{"compound": "isolated slab with 7 metal-atom layers built from bulk P21/c Hf0.5Zr0.5O2 in the (001) orientation", "system": "layered order with Hf and Zr each on every other plane, no surface passivation", "method": "r²SCAN+rVV10", "remark": "not checked against measurements", "σ_surf along the 5.11 Å cell vector (tension-positive convention) [N/m]": 2.99, "surface stress in the in-plane direction orthogonal to the 5.11 Å edge of the surface cell (positive values tensile) [N/m]": 4.39, "absolute value of the shear surface stress τxy with x parallel to the 5.11 Å lattice vector [N/m]": 0.15}